DFT results

Task: estimate the mBJ result for K₂Se₃Sn [P1̄, #2].
Answer: mh* (harmonic average over directions) 1.212 m₀

Q: What does GGA-PBE give for bismuth antimonide [P4/mmm, #123]?
A: The density of states N(E) averaged over approximately EF ± 0.2 eV is 0.562 states/eV per atom and the average band velocity magnitude at EF is 13.62 10⁵ m/s.

Q: What does SCAN give for Nb2VRu3Si3 [Amm2]?
A: The calculated band gap is 0.00 eV.

Q: What does r²SCAN give for Ge₃Si₂Sn [P3m1, #156] (+1% uniaxial deformation along [0001], cell otherwise fixed)?
A: The calculated lowest direct bandgap is 0.188 eV.

Q: What does GGA-PBEsol give for TbAs [Fm-3m] (-0.5% uniaxial strain along [110])?
A: The mass per unit volume is 8.149 g/cm³, the average nearest-neighbor distance ⟨dNN⟩ is 2.876 angstrom, the shortest As–neighbor distance in the first coordination shell is 2.876 angstrom, the maximum first-shell As–neighbour separation r_max is 2.880 angstrom and the average lateral strain is 0.135 %.

Q: What does GGA-PBE give for ordered Ge₀.₇Si₀.₃ [R3m, #160]?
A: The incompressibility is 69 GPa.

Q: What does r²SCAN give for GaO₆Pb₂Sb [P4/mmm, #123]?
A: The G_Hill is 95.69 GPa, the Young's modulus (Voigt–Reuss–Hill average) is 241.8 GPa, the stiffness matrix element C11 is 314.0 GPa, the stiffness matrix element C12 is 111.5 GPa and the stiffness matrix element C13 is 108.8 GPa.

Task: estimate the PBE+D3(BJ) result for PdPtS₂ [C2/m, #12].
Answer: volume 17.1 A^3/atom

Task: estimate the LDA result for AlBi₂O₆Ru [I4/m, #87].
Answer: volume 11.1 A^3/atom

Task: estimate the r²SCAN result for AgPtRu₂ [P3m1, #156] (under 4 GPa pressure).
Answer: volume 14.6 A^3/atom

Task: estimate the GGA-PBEsol result for AsNbP₃W [Cm, #8] (under 8 GPa pressure).
Answer: maximum first-shell W–neighbour separation r_max 2.653 angstrom and relative volume variation -4.121 %

Task: estimate the MACE-MPA-0 (machine-learned potential) result for AuNbO₆Sr₂ [Fm3̄m, #225].
Answer: volume 14.1 A^3/atom